compound & system & functional & remark & result \\
\hline
the aqueous oxidation of the Ge-H bond of GeH3-H by H2O2 with NH3 & 3 further explicit waters, etchant at 1 mol/L, its parts already together, one-step oxidation & LC-ωPBE-D3(BJ)/SMD//B3LYP-D4 & this method missed its lab check & reactant-complex free energy at 25 °C, referenced to the free reactants 23.5 kJ mol⁻¹; activation Gibbs energy ΔG‡ with respect to separated reactants, Ge–O and H–O bonds forming, Ge–H and O–O bonds breaking, H transfer, 25 °C 186.3 kJ mol⁻¹; product-complex free energy at 25 °C, referenced to the free reactants -335.0 kJ mol⁻¹ \\
Si-O bond breaking by acid hydrolysis (H$_{3}$O⁺, aqueous) in the Si(OH)$_{3}$-OSiH$_{3}$ cluster model of SiO$_{2}$ & 4 further explicit waters, etchant at 1 mol/L, associative path & PBE0-D3(BJ)/SMD//B3LYP-D4 & this method missed its lab check; probably too high, as the hydronium must stay beside the bond & reactant-complex free energy at 25 °C, referenced to the free reactants 20.4 kJ mol⁻¹; free energy of intermediate 1 (adduct) at 25 °C with respect to the separated reactants 63.1 kJ mol⁻¹; ΔG(IM2) relative to isolated reactants (adduct, T = 25 °C) 81.3 kJ mol⁻¹; free energy of TS3 with respect to the isolated reactants at 25 °C for Si–O bond cleavage with 2 hydrogen transfers 80.9 kJ mol⁻¹; product-complex free energy at 25 °C, referenced to the free reactants 35.3 kJ mol⁻¹ \\
the aqueous cleavage of the Zr-O bond of Zr(OSiH3)2(OH)-OSiH3 (a cluster model of a silicate of Zr) by HCl & 3 further explicit waters, etchant at 1 mol/L, its parts already together, a path on which the metal first binds the new group & PBE0-D3(BJ)/SMD//B3LYP-D4 & this method missed its lab check; includes the metal's uptake of water; the metal may hold too few waters; forms with a further bridge, which can be much lower, were left out & reactant-complex free energy at 25 °C, referenced to the free reactants -56.8 kJ mol⁻¹; ΔG‡(TS1) vs. separated reactants (Zr–Cl formation, 25 °C) -10.3 kJ mol⁻¹; free energy of intermediate 1 (bond not yet cleaved, new ligand other than water bound to the metal) at 25 °C with respect to the separated reactants -54.1 kJ mol⁻¹; free energy of the second transition state (3 hydrogen transfers) with respect to the isolated reactants at 25 °C -9.7 kJ mol⁻¹; ΔG(separated reactants → Int2) at 25 °C, with the bond still intact and a new ligand other than water on the metal -23.1 kJ mol⁻¹; Gibbs free energy of TS3 (Zr-O bond cleavage) relative to the separated reactants at 25 °C 7.9 kJ mol⁻¹ \\
the aqueous cleavage of the Si-O bond of SiF3-OSi(OH)3 (a cluster model of SiO2) by acid hydrolysis with H3O⁺ & no further explicit waters, etchant at 1 mol/L, associative path & DLPNO-CCSD(T)/CBS//B3LYP-D4 plus ωB97M-V/SMD solvation & this method missed its lab check; with so few waters the separated reactants lie too high, so the etchant seems too reactive & reactant-complex free energy at 25 °C, referenced to the free reactants 9.8 kJ mol⁻¹; relative Gibbs energy of TS1 (Si-O bond forming and H transfer, 25 °C, separated reactants taken as zero) 117.0 kJ mol⁻¹; ΔG of the adduct intermediate with respect to the separate reactants at 25 °C 75.3 kJ mol⁻¹; free energy of the second transition state (Si–O bond breaking and hydrogen transfer) with respect to the isolated reactants at 25 °C 87.4 kJ mol⁻¹; product-complex free energy at 25 °C, referenced to the free reactants 57.7 kJ mol⁻¹ \\